Zn2Ge2PAs3 (C2) / MS1 / atomic volume 22.0 Å^3/atom